First-principles data

Calculations on cleavage of fluorine from surface-bound AlFI3, with AlI3 and F both staying adsorbed, on Al3Ti(110) terminated by aluminum with rev-vdW-DF2 (remark: this method missed its lab check; the path may rise further; only an estimate, as no saddle converged; further bonds break past the saddle) yield a barrier height from the adsorbed reactant to the transition state of 0.83 eV.

Calculations on decomposition of adsorbed CHC to adsorbed CH and adsorbed atomic carbon on Si-terminated NbSi2(10-12) with optB88-vdW//rev-vdW-DF2 (remark: the same calculation in rev-vdW-DF2 missed its lab check) yield a barrier height from the adsorbed reactant to the transition state of 1.18 eV.